Simulation summary

Formula, Case, Method, Remark, Result
aqueous cleavage of the Si-O bond of Si(OH)3-OB(OH)3⁻ (a cluster model of borosilicate glass) by F⁻, "3 further explicit waters, etchant at 1 mol/L, associative path", ωB97M-V/SMD//B3LYP-D4, this method missed its lab check; continuum solvation is poor at so high a charge, "ΔG‡(25 °C, largest rise from reactants or any earlier minimum) 81.0 kJ/mol; log10 of the reaction rate per bond in 1/s from the Eyring equation at 25 °C with 1 M etchant -1.4; base-10 logarithm of the second-order rate constant per bond in L/(mol·s) from the Eyring equation at 25 °C and infinite dilution -1.4"
the aqueous cleavage of the Si-N bond of Si(NH2)2F-NHSiH3 (a cluster model of silicon nitride) by acid hydrolysis with H3O⁺, "no further explicit waters, etchant at 1 mol/L, an alternative to the lowest path found, associative path", PBE0-D3(BJ)/SMD//B3LYP-D4, "this method missed its lab check; with so few waters the separated reactants lie too high, so the etchant seems too reactive; ωB97M-V's Si-N barriers are far below those from measured etch rates", "ΔG‡(25 °C, largest rise from reactants or any earlier minimum) 132.8 kJ/mol"
water attack on the SiN_x model cluster Si(OH)3-NHSiH3 in the aqueous phase with rupture of the Si–N bond, "3 further explicit waters, in pure water, associative path", r²SCAN-D4/SMD//B3LYP-D4, this method missed its lab check; ωB97M-V's Si-N barriers are far below those from measured etch rates, "ΔG‡(25 °C, largest rise from reactants or any earlier minimum) 73.3 kJ/mol; lg(k/s⁻¹) per bond from Eyring theory in pure H2O at 25 °C 0.0"
aqueous-phase Al–O bond scission by HF + H3O⁺ in the Al2O3 model cluster Al(OH)F(H2O)-OAl(OH)2(H2O), "3 further explicit waters, etchant at 1 mol/L, its parts already together, a path on which the metal first binds the new group", ωB97M-V/SMD//B3LYP-D4, "this method missed its lab check; the metal has fewer neighbors than in many solids, so may react far more easily than its film; the metal may hold too few waters; ωB97M-V's barriers on metals are below measured ones; forms with a further bridge, which can be much lower, were left out", "ΔG‡(25 °C, largest rise from reactants or any earlier minimum) 53.6 kJ/mol; log10 of the pseudo-first-order Eyring rate constant per bond in s⁻¹ at 25 °C and 1 mol/L preassociated etchant 3.4"
hydrolysis of the Si-Si bond in SiH2(OH)-SiH3 (a cluster model of silicon) in aqueous solution, "3 further explicit waters, in pure water, an alternative to the lowest path found, associative path", ωB97M-V/SMD//B3LYP-D4, this method missed its lab check, "ΔG‡(25 °C, largest rise from reactants or any earlier minimum) 106.5 kJ/mol"
the aqueous cleavage of the Ge-O bond of Ge(OH)3-OGeH3 (a cluster model of GeO2) by water, "3 further explicit waters, in pure water, an alternative to the lowest path found, associative path", PBE0-D3(BJ)/SMD//B3LYP-D4, this method missed its lab check, "ΔG‡(25 °C, largest rise from reactants or any earlier minimum) 61.9 kJ/mol"
oxidation of the Ge–H bond in the SiGe cluster model GeH(SiH3)(OH)–H by HO2⁻ in water, "3 further explicit waters, etchant at 1 mol/L, multistep oxidation", LC-ωPBE-D3(BJ)/SMD//B3LYP-D4, this method missed its lab check; ωB97M-V's barriers for Ge and SiGe are far above those from measured etch rates, "ΔG‡(25 °C, largest rise from reactants or any earlier minimum) 138.5 kJ/mol; log10 of the reaction rate per bond in 1/s from the Eyring equation at 25 °C with 1 M etchant -11.5"
the aqueous cleavage of the Si-C bond of Si(OH)3-CH2SiH3 (a cluster model of SiC or SiCO) by acid hydrolysis with H3O⁺, "1 further explicit water, etchant at 1 mol/L, dissociative path", LC-ωPBE-D3(BJ)/SMD//B3LYP-D4, "this method missed its lab check; with so few waters the separated reactants lie too high, so the etchant seems too reactive", "ΔG‡(25 °C, largest rise from reactants or any earlier minimum) 151.8 kJ/mol; log10 of the reaction rate per bond in 1/s from the Eyring equation at 25 °C with 1 M etchant -13.8"
aqueous-phase scission of the silicon–germanium bond in SiH(GeH3)(SiH3)-GeH3 (a molecular model for SiGe) by the OH⁻ ion, "3 further explicit waters, etchant at 1 mol/L, direct path with no adduct", PBE0-D3(BJ)/SMD//B3LYP-D4, this method missed its lab check; ωB97M-V's barriers for Ge and SiGe are far above those from measured etch rates, "ΔG‡(25 °C, largest rise from reactants or any earlier minimum) 71.7 kJ/mol; log10 of the reaction rate per bond in 1/s from the Eyring equation at 25 °C with 1 M etchant 0.2"
aqueous cleavage of the B-O bond of [B(OH)2(OOH)-OH]⁻ by H2O2 (keeping its O-O bond), "3 further explicit waters, etchant at 1 mol/L, dissociative path", PBE0-D3(BJ)/SMD//B3LYP-D4, this method missed its lab check, "ΔG‡(25 °C, largest rise from reactants or any earlier minimum) 58.9 kJ/mol; log10 of the reaction rate per bond in 1/s from the Eyring equation at 25 °C with 1 M etchant 2.5"
aqueous-phase F⁻ attack that cleaves the Si–N bond of the SiN_x model cluster Si(OH)3-NHSiH3, "3 further explicit waters, etchant at 1 mol/L, associative path", PBE0-D3(BJ)/SMD//B3LYP-D4, this method missed its lab check; ωB97M-V's Si-N barriers are far below those from measured etch rates, "ΔG‡(25 °C, largest rise from reactants or any earlier minimum) 60.4 kJ/mol; log10 of the reaction rate per bond in 1/s from the Eyring equation at 25 °C with 1 M etchant 2.2"
Si-O scission by H3PO4(aq) in Si(OH)3-OHf(OH)3 (Hf silicate cluster), "3 further explicit waters, etchant at 1 mol/L, associative path", ωB97M-V/C-PCM//B3LYP-D4, "this method missed its lab check; the metal has fewer neighbors than in many solids, so may react far more easily than its film; the metal may hold too few waters; forms with a further bridge, which can be much lower, were left out", "ΔG‡(25 °C, largest rise from reactants or any earlier minimum) 57.3 kJ/mol; log10 of the reaction rate per bond in 1/s from the Eyring equation at 25 °C with 1 M etchant 2.8"
"aqueous Si–O bond cleavage by H2O, assisted by H3PO4, in the low-k organosilicate model cluster Si(OSiH3)(CH3)2-OSiH3", "3 further explicit waters, etchant at 1 mol/L, direct path with no adduct", PBE0-D3(BJ)/SMD//B3LYP-D4, this method missed its lab check, "ΔG‡(25 °C, largest rise from reactants or any earlier minimum) 102.5 kJ/mol; log10 of the reaction rate per bond in 1/s from the Eyring equation at 25 °C with 1 M etchant -5.2"
aqueous cleavage of the Si-O bond of Si(OSiH3)2(SiH3)-OSiH3 (a cluster model of silicon's native oxide) by HF with H3O⁺, "3 further explicit waters, etchant at 1 mol/L, its parts already together, associative path", r²SCAN-D4/SMD//B3LYP-D4, this method missed its lab check, "ΔG‡(25 °C, largest rise from reactants or any earlier minimum) 63.4 kJ/mol; log10 of the pseudo-first-order Eyring rate constant per bond in s⁻¹ at 25 °C and 1 mol/L preassociated etchant 1.7"
the aqueous cleavage of the Ti-N bond of Ti(NH2)3-NHTi(NH2)3 (a cluster model of a nitrogen-rich nitride of Ti) by OH⁻, "3 further explicit waters, etchant at 1 mol/L, hydrolysis", ωB97M-V/SMD//B3LYP-D4, "this method missed its lab check; the metal has fewer neighbors than in many solids, so may react far more easily than its film; the metal may hold too few waters; ωB97M-V's barriers on metals are below measured ones; forms with a further bridge, which can be much lower, were left out", "ΔG‡(25 °C, largest rise from reactants or any earlier minimum) 31.2 kJ/mol; log10 of the reaction rate per bond in 1/s from the Eyring equation at 25 °C with 1 M etchant 7.3"
the aqueous oxidation of the Ge-H bond of GeH3-H by H2O2, "3 further explicit waters, etchant at 1 mol/L, one-step oxidation", r²SCAN-D4/SMD//B3LYP-D4, "this method missed its lab check; B3LYP-D4 and ωB97M-V disagree, so the saddle may be misplaced; ωB97M-V's barriers for Ge and SiGe are far above those from measured etch rates", "ΔG‡(25 °C, largest rise from reactants or any earlier minimum) 92.2 kJ/mol; log10 of the reaction rate per bond in 1/s from the Eyring equation at 25 °C with 1 M etchant -3.4"
wet chemical oxidation of the Ge-Si bond in SiGe (cluster model Ge(SiH3)(OH)2-SiH3) by aqueous H2O2, "3 further explicit waters, etchant at 1 mol/L, an alternative to the lowest path found, multistep oxidation", LC-ωPBE-D3(BJ)/SMD//B3LYP-D4, this method missed its lab check; ωB97M-V's barriers for Ge and SiGe are far above those from measured etch rates, "ΔG‡(25 °C, largest rise from reactants or any earlier minimum) 126.1 kJ/mol"
the aqueous oxidation of the Si-H bond of SiH2(SiH3)-H (a cluster model of silicon) by peracetic acid, "3 further explicit waters, etchant at 1 mol/L, multistep oxidation", LC-ωPBE-D3(BJ)/SMD//B3LYP-D4, this method missed its lab check, "ΔG‡(25 °C, largest rise from reactants or any earlier minimum) 161.3 kJ/mol; log10 of the reaction rate per bond in 1/s from the Eyring equation at 25 °C with 1 M etchant -15.5"
"the aqueous cleavage of the Si-C bond of Si(OH)3-C≡CH (a cluster model of a low-k film, as made or after a plasma) by HF2⁻", "3 further explicit waters, etchant at 1 mol/L, an alternative to the lowest path found, associative path", ωB97M-V/SMD//B3LYP-D4, this method missed its lab check, "ΔG‡(25 °C, largest rise from reactants or any earlier minimum) 59.7 kJ/mol"
the aqueous cleavage of the Sc-O bond of ScF2(H2O)-OSc(OH)2(H2O) (a cluster model of Sc2O3) by OH⁻, "3 further explicit waters, etchant at 1 mol/L, hydrolysis", PBE0-D3(BJ)/SMD//B3LYP-D4, "this method missed its lab check; the metal has fewer neighbors than in many solids, so may react far more easily than its film; the metal may hold too few waters; ωB97M-V's barriers on metals are below measured ones; forms with a further bridge, which can be much lower, were left out", "ΔG‡(25 °C, largest rise from reactants or any earlier minimum) 44.9 kJ/mol; log10 of the reaction rate per bond in 1/s from the Eyring equation at 25 °C with 1 M etchant 4.9"
the aqueous oxidation of the Ge-Si bond of Ge(GeH3)2(OH)-SiH3 (a cluster model of SiGe) by H2O2, "3 further explicit waters, etchant at 1 mol/L, multistep oxidation", r²SCAN-D4/SMD//B3LYP-D4, this method missed its lab check; ωB97M-V's barriers for Ge and SiGe are far above those from measured etch rates, "ΔG‡(25 °C, largest rise from reactants or any earlier minimum) 65.8 kJ/mol; log10 of the reaction rate per bond in 1/s from the Eyring equation at 25 °C with 1 M etchant 1.3"
reaction of HCl with Si(OSiH3)(OH)2–OSiH3 (model compound for SiO2) that cleaves the Si–O linkage in aqueous solution, "3 further explicit waters, etchant at 1 mol/L, its parts already together, an alternative to the lowest path found, direct path with no adduct", LC-ωPBE-D3(BJ)/SMD//B3LYP-D4, this method missed its lab check, "ΔG‡(25 °C, largest rise from reactants or any earlier minimum) 92.0 kJ/mol"
the aqueous cleavage of the Si-O bond of Si(OSiH3)2(OH)-OSiH3 (a cluster model of SiO2) by water (helped by ethylenediamine), "3 further explicit waters, etchant at 1 mol/L, associative path", ωB97M-V/C-PCM//B3LYP-D4, this method missed its lab check, "ΔG‡(25 °C, largest rise from reactants or any earlier minimum) 52.6 kJ/mol; log10 of the reaction rate per bond in 1/s from the Eyring equation at 25 °C with 1 M etchant 3.6"
NH3-aided reaction of Si(NHSiH3)2(OH)-NHSiH3 (SiN cluster model) with liquid water to break the Si-N bond, "3 further explicit waters, etchant at 1 mol/L, an alternative to the lowest path found, associative path", ωB97M-V/SMD//B3LYP-D4, this method missed its lab check; ωB97M-V's Si-N barriers are far below those from measured etch rates, "ΔG‡(25 °C, largest rise from reactants or any earlier minimum) 71.1 kJ/mol"
"aqueous cleavage of the Si-O bond of SiF-O at a corner of the cage Si4O6, whose other corners bear H (a cluster model of SiO2) by OH⁻", "3 further explicit waters, etchant at 1 mol/L, associative path", LC-ωPBE-D3(BJ)/SMD//B3LYP-D4, this method missed its lab check, "ΔG‡(25 °C, largest rise from reactants or any earlier minimum) 42.6 kJ/mol; log10 of the reaction rate per bond in 1/s from the Eyring equation at 25 °C with 1 M etchant 5.3"
HF-assisted hydrolysis of the Si–Si bond in the silicon cluster model Si(SiH3)F2-SiH3 in aqueous solution, "3 further explicit waters, etchant at 1 mol/L, an alternative to the lowest path found, associative path", DLPNO-CCSD(T)/CBS//B3LYP-D4 plus ωB97M-V/SMD solvation, this method missed its lab check, "ΔG‡(25 °C, largest rise from reactants or any earlier minimum) 115.4 kJ/mol"
Si-H cleavage reaction between the HF2⁻ anion and SiGe in aqueous media (cluster model: Si(GeH3)(SiH3)2-H), "3 further explicit waters, etchant at 1 mol/L, direct path with no adduct", LC-ωPBE-D3(BJ)/SMD//B3LYP-D4, this method missed its lab check, "ΔG‡(25 °C, largest rise from reactants or any earlier minimum) 82.5 kJ/mol; log10 of the reaction rate per bond in 1/s from the Eyring equation at 25 °C with 1 M etchant -1.7"
"aqueous reaction of the OH⁻ anion with Zn(OH)(H2O)2-OZn(OH)(H2O)2 (a model cluster for oxides of In, Ga, Zn or Sn, including IGZO and ITO) that breaks the Zn-O bond", "3 further explicit waters, etchant at 1 mol/L, hydrolysis", ωB97M-V/SMD//B3LYP-D4, "this method missed its lab check; the metal has fewer neighbors than in many solids, so may react far more easily than its film; the metal may hold too few waters; ωB97M-V's barriers on metals are below measured ones; forms with a further bridge, which can be much lower, were left out", "ΔG‡(25 °C, largest rise from reactants or any earlier minimum) 42.0 kJ/mol; log10 of the reaction rate per bond in 1/s from the Eyring equation at 25 °C with 1 M etchant 5.4"
oxidative attack of CH3C(O)OOH on the Si–H bond of the SiGe model cluster Si(GeH3)(SiH3)2-H in aqueous solution, "3 further explicit waters, etchant at 1 mol/L, one-step oxidation", ωB97M-V/C-PCM//B3LYP-D4, "this method missed its lab check; B3LYP-D4 and ωB97M-V disagree, so the saddle may be misplaced; probably too high, as this functional overestimates saddles with a long O-O bond", "ΔG‡(25 °C, largest rise from reactants or any earlier minimum) 157.0 kJ/mol; log10 of the reaction rate per bond in 1/s from the Eyring equation at 25 °C with 1 M etchant -14.7"
aqueous-phase scission of the silicon–oxygen bond in Si(OSiH3)2F-OSiH3 (a molecular model for SiO2) by the NH2O⁻ ion, "3 further explicit waters, etchant at 1 mol/L, an alternative to the lowest path found, associative path", ωB97M-V/C-PCM//B3LYP-D4, this method missed its lab check, "ΔG‡(25 °C, largest rise from reactants or any earlier minimum) 66.4 kJ/mol"
the aqueous cleavage of the Al-N bond of [Al(OH)3-NH2]⁻ (a cluster model of AlN in an alkali) by HF2⁻, "3 further explicit waters, etchant at 1 mol/L, a path on which the metal first binds the new group", ωB97M-V/C-PCM//B3LYP-D4, "this method missed its lab check; continuum solvation is poor at so high a charge; the metal has fewer neighbors than in many solids, so may react far more easily than its film; the metal may hold too few waters; ωB97M-V's barriers on metals are below measured ones", "ΔG‡(25 °C, largest rise from reactants or any earlier minimum) 15.0 kJ/mol; log10 of the reaction rate per bond in 1/s from the Eyring equation at 25 °C with 1 M etchant 10.2"
HF-mediated Si–N bond cleavage in the Si(NH2)2F-NHSiH3 cluster model of SiN_x in water, "3 further explicit waters, etchant at 1 mol/L, an alternative to the lowest path found, associative path", PBE0-D3(BJ)/SMD//B3LYP-D4, this method missed its lab check; ωB97M-V's Si-N barriers are far below those from measured etch rates, "ΔG‡(25 °C, largest rise from reactants or any earlier minimum) 70.2 kJ/mol"